Crystal; Space group; Functional; Remark; Curie-Weiss temperature θ_CW [K]
CrN; I41md; DFT (r2SCAN); With all its spins parallel, the crystal lies 47 meV per spin above this order in r2SCAN, which is far less than in the model. So its spins don't follow the model, and none of these values can be relied on; -614
MoKTeO6; P-31c; DFT (r2SCAN); -; -194
Al4Pt2Fe; R-3m; DFT (r2SCAN); -; -388
OsGdRa2O6; Fm-3m; DFT (r2SCAN); -; -118
Cr4OF11; P1; r2SCAN+U; -; 560
NiHgF2; Fdd2; r2SCAN+U; -; -46
CuSr3Sb2O9; C2/m; r2SCAN+U; -; -54
C7H6CuMo2N4O7; P-1; r2SCAN+rVV10; -; -89
WNbCaO6; Pc; r2SCAN+U; -; -15
GdSBr; P21/c; r2SCAN+rVV10; -; -7.2
spessartine garnet Al2Mn3Si3O12; -; r2SCAN+U; -; -17
InScMnSe3; P21/m; DFT (r2SCAN); -; -1100
PdMnBr6; C2/m; r2SCAN+U+rVV10; -; -191
Cr4Ba3Na2F20; P21/c; r2SCAN+U; -; 0.60
RuRb3O3; Cmcm; DFT (r2SCAN); -; -5.4
MnCaCsBr5; C2/c; r2SCAN+U+rVV10; -; -1.2